First-principles data

When calcium at the gallium position neighboring iron at the gallium position (Ca_Ga–Fe_Ga) in wurtzite GaN (P6₃mc, #186) (charge +1, spin 5/2, about Cs symmetry, nucleus: Ga with 4 N at 1.93 to 1.96 Å, 3.21 Å from the atom with the most spin, mean of 2 alike) is calculated with HSE06 (remark: the ground state is unsure), the quadrupole coupling eQVzz/h of ⁶⁹Ga is 8.06 MHz, the field-gradient asymmetry η is 0.55, the net spin on the atom (in its Voronoi cell) is 0.012 electrons, the net s spin on the atom (in its PAW sphere) is 0.002 electrons, the net p spin on the atom (in its PAW sphere) is 0.007 electrons and the net d spin on the atom (in its PAW sphere) is 0.004 electrons. We ran DD-PBE0 on HSE06 geometries on Ca on Ga's site next to interstitial Ga in beta-Ga2O3 (C2/m) (charge +1, spin 1/2, on the Ga site with 6 O at a mean 2.00 Å, about C1 symmetry, nucleus: Ga with 4 O at 1.86 to 1.93 Å and 1 Ga at 2.47 Å, part of the defect, 2.47 Å from the atom with the most spin) (remark: this charge is never the stable one) and found that its quadrupole coupling eQVzz/h of ⁶⁹Ga is 23.8 MHz and its net spin on the atom (in its Voronoi cell) is 0.185 electrons.